DFT results

Crystal; Space group; Method; Result
PdBa3Te2O9; P-3m1; r²SCAN; "Ba 5d PDOS at E_F (states/eV/Ba atom) 0.001; Pd 4d PDOS at E_F (states/eV/Pd atom) 0.19; Te 5s PDOS at E_F (states/eV/Te atom) 0.024; Te 5p PDOS at E_F (states/eV/Te atom) 0.019; O 2p PDOS at E_F (states/eV/O atom) 0.014"
Y4GeO8; Pnma; r²SCAN; "Y 4d orbital occupancy per atom 1.2; occupied Y 4d band center relative to the valence band maximum -2.45 eV; Ge 4s orbital occupancy per atom 0.5; occupied Ge 4s band center relative to the valence band maximum -7.19 eV; Ge 4p orbital occupancy per atom 1.0; occupied Ge 4p band center relative to the valence band maximum -4.39 eV"
La-Fe compound LaFe5; P6/mmm; r²SCAN; "C11 145 GPa; C12 58.0 GPa; C13 85.4 GPa; C33 187 GPa; C44 58.6 GPa"
Ni2UB2C; I4/mmm; r²SCAN; "450 nm reflectance 50 %; 550 nm reflectance 52 %; 633 nm reflectance 55 %; 650 nm reflectance 55 %"
KLi2SbCl6; R-3; r²SCAN+rVV10; occupied Cl 3p band center relative to the valence band maximum -2.32 eV
strontium molybdate; C2/m; r²SCAN; "hole effective mass along b 9.2 m₀; m*_h,a 26 m₀"
silver antimony sulfide; Pnma; r²SCAN; "effective mass of electrons along the crystallographic b axis 0.17 m₀; m_e* along a 1.4 m₀; effective mass of electrons along the crystallographic c axis 1.9 m₀"
calcium europium bromide (CaEuBr4); P2/m; r²SCAN+rVV10; local magnetic moment on Eu 6.89 μ_B
Y4Co2Ga5; P2/m; r²SCAN; DOS at E_F 0.57 per eV per atom
Zr-Co compound Zr3Co2; Immm; r²SCAN; V/N 17.5 Å3/atom
Mg-Cu-In compound MgCuIn; Pnma; r²SCAN; E_form -0.11 eV atom⁻¹
Ni-Ru-Ir-Pt compound NiRuIrPt; P4mm; r²SCAN; "L* value 90; a* 0.00; colour coordinate b* 3; chroma (C*_ab) 3"
CaZn2WN4; Pmn21; r²SCAN; "C44 38.4 GPa; C55 60.1 GPa; C66 61.9 GPa"
magnesium niobium rhodium antimonide (MgNb2Rh3Sb3); Cc; r²SCAN; "average volume of magnesium atoms by Bader partitioning 6.0 Å3; average volume of niobium atoms by Bader partitioning 15.3 Å3; average volume of rhodium atoms by Bader partitioning 21.6 Å3; average volume of antimony atoms by Bader partitioning 25.3 Å3"
TlIF4; C2/c; r²SCAN; "effective mass of electrons at an angle of 15° to the normal of the (100) plane 0.78 m₀; effective mass of electrons along the crystallographic b axis 1.0 m₀; electron effective mass at 15° from the c axis 2.1 m₀"
thallium silver palladium bromide (TlAgPdBr5); C2/c; r²SCAN+rVV10; "average volume of thallium atoms by Bader partitioning 33.0 Å3; average volume of silver atoms by Bader partitioning 20.9 Å3; average volume of palladium atoms by Bader partitioning 15.6 Å3; average volume of bromine atoms by Bader partitioning 33.2 Å3"